Calculated properties

With DFT-PBEsol, we obtain for VSe (vanadium selenide) (Pnma) a density of states within about 0.4 eV of the Fermi energy of 0.897 states/eV per atom.
With TASK, we obtain for a neutral S vacancy (site 8 of 8) in VMo2NbS8 (Cm) (24-atom cell) a density of states within about 0.4 eV of the Fermi energy of 0.364 states/eV per atom.
Calculations on intermetallic YScZn6 (P4/mmm) with HISS yield a density of states within about 0.4 eV of the Fermi energy of 0.245 states/eV per atom.
Calculations on the point defect Br_S (site 2 of 7) in TaW3S7Se (Cm) (1-in-14 replacement) with r2SCAN+D3(BJ) (remark: doubtful: the average over energy may be far from the value at the Fermi level itself, and can even change the other way) yield a density of states within about 0.4 eV of the Fermi energy of 0.216 states/eV per atom.
Calculations on the point defect Mn_Ni in Ni2B (nickel boride) (I4/mcm) (1-in-16 replacement) with DFT-r2SCAN yield a density of states within about 0.4 eV of the Fermi energy of 0.577 states/eV per atom, a DOS spin polarization near EF of -5.23 %, a net spin magnetic moment per cell of 4.325 μB and a largest local magnetic moment (spin contribution) of 3.278 μB.
Calculations on intermetallic AgZn7Ga4 (P-3m1) with DFT-HSE06 yield a density of states within about 0.4 eV of the Fermi energy of 0.272 states/eV per atom.
Calculations on the point defect N_O (site 3 of 3) in WPO5 (C2/c) (1-in-20 replacement) with DFT-r2SCAN yield a density of states within about 0.4 eV of the Fermi energy of 0.357 states/eV per atom.
With DFT-r2SCAN, we obtain for the point defect Mn_Co (next to 6 Al and 6 Co) in intermetallic TiCo2Al2 (R3m) (1-in-14 replacement) a density of states within about 0.4 eV of the Fermi energy of 0.805 states/eV per atom, a DOS spin polarization near EF of -23.87 %, a net spin magnetic moment per cell of 15.61 μB and a largest local magnetic moment (spin contribution) of 3.214 μB.
Calculations on Si substituting for C in Ti3TaC (C2/m) (1 in 6) with r2SCAN+rVV10 yield a density of states within about 0.4 eV of the Fermi energy of 0.941 states/eV per atom.
Calculations on the point defect Cu_Ni in ScNi6Si6 (scandium nickel silicide) (P-31m) (1-in-18 replacement) with DFT-PBEsol yield a density of states within about 0.4 eV of the Fermi energy of 0.495 states/eV per atom.
Calculations on the point defect Cl_S (site 1 of 2) in ordered ScSe0.25S0.75 (Cmmm) (1-in-12 replacement) with DFT-r2SCAN yield a density of states within about 0.4 eV of the Fermi energy of 0.505 states/eV per atom.
Calculations on intermetallic Ba4Pd3Cu (Pmm2) with DFT-PBEsol yield a density of states within about 0.4 eV of the Fermi energy of 0.498 states/eV per atom.